DFT (r2SCAN) run on Na5NiO3Se (Pmc21) finished: magnetization M = 0.00 μ_B/atom
r²SCANh run on BaSbO3 (R-3) finished: magnetization M = 0.00 μ_B/atom
DFT (r2SCAN) run on TaV2 Laves phase (Fd-3m) finished: magnetization M = 0.00 μ_B/atom
DFT (r2SCAN) run on B16 Hf6 Ti7 (Immm) finished: magnetization M = 0.00 μ_B/atom
DFT (r2SCAN) run on Cu1 F6 Fe1 (P2_1/c) finished: magnetization M = 0.00 μ_B/atom
r²SCAN+U run on Mn1 Ni1 O6 Tb2 (P2_1/c) (remark: 4f moments left out) finished: magnetization M = 0.50 μ_B/atom
r²SCAN+rVV10 run on rock-salt CdTe (Fm-3m) finished: magnetization M = 0.00 μ_B/atom
DFT (r2SCAN) run on Ca1 Mg2 P2 (P-3m1) finished: magnetization M = 0.00 μ_B/atom
DFT-PBE run on Ir2 Mg1 (P6_3/mmc) finished: magnetization M = 0.00 μ_B/atom
DFT (r2SCAN) run on MoOsH (Pmma) finished: magnetization M = 0.00 μ_B/atom
DFT (r2SCAN) run on Cd1 Mn1 S2 (P3m1) finished: magnetization M = 0.00 μ_B/atom
r²SCAN+rVV10 run on CoMnSe2 (P-4m2) finished: magnetization M = 0.00 μ_B/atom